DFT results

Within r2SCAN, the (22-43) surface of Li6Pd2Si in R-3m, rhombohedral is found to have a work function of 3.16 eV. Within HSE06, Li2AgSb in F-43m is found to have a computed smallest direct band-gap energy Eg,dir of 0.91 eV. Within r²SCAN+D4, HgC4H10S2 in C2/c is found to have a net magnetization of 0.00 Bohr magnetons per atom. Within r²SCAN+rVV10, CuTa2S4 in P3m1, trigonal is found to have a crystal density of 7.47 g/cm³, an energy relative to competing phases of 30 meV atom⁻¹, a cohesive energy of 5.80 eV/atom and a Fermi-level density of states of 0.31 per eV per atom. ZrVMo in Imma was studied in r2SCAN, where its net magnetization equals 0.00 Bohr magnetons per atom. Cs2CuTaSe4 in Fddd, orthorhombic was studied in r²SCAN+rVV10, where its crystal density equals 5.19 g/cm³, its energy relative to competing phases equals -15 meV atom⁻¹ and its cohesive energy equals 4.25 eV/atom. Within the RPA on formation and cohesion (on r²SCAN's orbitals), LiSc2O3 in C2/m, monoclinic is found to have a RPA energy of formation ΔEf of -3.15 eV/atom and an atomisation energy per atom within the random phase approximation (RPA) of 5.93 eV/atom. CH4 in I-43m, cubic was studied in evGW0 from r²SCAN, where its Eg^dir (evGW₀) equals 13.01 eV.